First-principles data

ωB97X-D3(BJ) gives gaseous RuH2(C2H5)Cp(CO) (remark: a species has a lower, rearranged form) a total dipole moment of 2.80 D.